We ran GGA-PBEsol on a (112̄0)-cut slab of bismuth (approximately 9 Å thick, with Sb on the outermost Bi sites) and found that its mean NN distance is 2.909 angstrom, its distance between the outermost atomic planes is 6.363 angstrom and its first-neighbor distance from a substitutional site to the film's host atoms is 2.984 angstrom.
We ran LDA on a neutral N vacancy in germanium nitride (space group I4̄3d) (supercell size: 28 atoms) and found that its theoretical largest Eg near the Fermi energy is 0.880 eV and its theoretical HOMO-LUMO gap is 0.000 eV.
When In incorporated on the Cd sublattice in rock salt cadmium sulfide (space group Fm3̄m) (on 1 of 16 sublattice sites) is calculated with revPBE, the theoretical HOMO-LUMO gap is 0.000 eV.
We ran r²SCAN on Ru incorporated on the Co sublattice in MnCoB₄ (space group Pmm2) (on 1 of 4 sublattice sites) and found that its electronic DOS in a window of about ±0.4 eV centered on the Fermi energy is 0.276 states/eV per atom.
When a free-standing 2D crystal of ordered Sn₀.₇₅Si₀.₂₅S₂ is calculated with r²SCAN+D3(BJ), the CBM depth below vacuum is 5.3 eV.
We ran MACE-MPA-0 (machine-learned potential) on ordered In₀.₅Ga₀.₅P₀.₂₅Sb₀.₇₅ (space group Amm2) and found that its polycrystalline longitudinal sound velocity is 3.809 km/s, its vt (polycrystal) is 2.009 km/s and its Debye temperature ΘD from the average sound velocity is 214.2 K.
We ran optB88-vdW on the (11-20) surface of Nb2CN (space group P-6m2) (8.9 Å film) and found that its electronic DOS in a window of about ±0.2 eV centered on the Fermi energy is 0.647 states/eV per atom.
When the B20 iron monosilicide(001) surface (thickness t = 11.1 Å) is calculated with WC, the highest spin moment of any atom is 1.962 μ_B.